DFT results

| Compound | Space group | System | Method | Remark | Result |
|---|---|---|---|---|---|
| IrPd$_{2}$Ni$_{5}$Si$_{8}$ | Pm | lithium substituting for nickel (site 2 of 5), 10% Li substitution | DFT (PBEsol) | - | near-Fermi-level density of states (DOS, window half-width ≈ 0.4 eV) 0.319 states/eV per atom |
| zinc-blende indium bismuthide | - | lead substituting for indium, on 1 of 16 sublattice sites | LAK | - | near-Fermi-level density of states (DOS, window half-width ≈ 0.4 eV) 0.143 states/eV per atom |
| FeIn$_{2}$O$_{4}$ | Fd$\bar{3}$m | - | DFT (PBE) | doubtful | near-Fermi-level density of states (DOS, window half-width ≈ 0.4 eV) 0.429 states/eV per atom; spin polarization near the Fermi level -94.01 % |
| Y$_{5}$Pb$_{3}$ | P6$_{3}$/mcm | neutral interstitial hydrogen atom, calculated in a cell of 32 atoms | DFT-LDA | - | near-Fermi-level density of states (DOS, window half-width ≈ 0.4 eV) 0.670 states/eV per atom |
| HfZrTa2Se8 | - | sheet | DFT (PBE) | doubtful | near-Fermi-level density of states (DOS, window half-width ≈ 0.4 eV) 0.405 states/eV per atom |
| ordered Sn$_{0.5}$Si$_{1.5}$GeC | R3m | - | LAK | - | near-Fermi-level density of states (DOS, window half-width ≈ 0.4 eV) 0.082 states/eV per atom |
| In2GaSb3 | P3m1 | Pb substituting for In (site 1 of 2), 1 in 8 | DFT (PBEsol) | - | near-Fermi-level density of states (DOS, window half-width ≈ 0.4 eV) 0.134 states/eV per atom |
| fluorite-type nickel disilicide | - | - | DFT-LDA | - | near-Fermi-level density of states (DOS, window half-width ≈ 0.4 eV) 0.282 states/eV per atom |
| ordered W$_{0.5}$Mo$_{0.5}$HfS$_{2.5}$Se$_{1.5}$ | Pm | - | PBE+D3(BJ) | - | near-Fermi-level density of states (DOS, window half-width ≈ 0.4 eV) 0.539 states/eV per atom; mixing enthalpy with respect to Pm WMo$_{3}$S$_{5}$Se$_{3}$ and Pm WHf$_{3}$S$_{5}$Se$_{3}$ 65.56 meV/atom |
| PdAu | R$\bar{3}$m | neutral gold vacancy, calculated in a cell of 32 atoms | DFT (PBEsol) | doubtful | near-Fermi-level density of states (DOS, window half-width ≈ 0.4 eV) 0.712 states/eV per atom |
| NaLiSc2Te4 | P4/mmm | Br substituting for Te (next to 2 Na and 4 Sc), 12.5% Br | DFT (PBE) | - | near-Fermi-level density of states (DOS, window half-width ≈ 0.4 eV) 0.208 states/eV per atom |
| Ta$_{2}$WVP$_{4}$ | P3m1 | selenium substituting for phosphorus (next to 3 Ta and 3 W), 25% Se substitution | DFT (PBEsol) | - | near-Fermi-level density of states (DOS, window half-width ≈ 0.4 eV) 0.462 states/eV per atom |